Crystal; Case; Method; Remark; Impurity segregation energy at its preferred segregation site, relative to its preferred site in bulk molybdenum (negative if bound) [eV]
O in bcc Mo (at the Σ7 (321)[-111] STGB); GB solute coverage = 1.08 atoms nm⁻²; DFT (PBEsol); the same calculation in r2SCAN missed its lab check; -2.36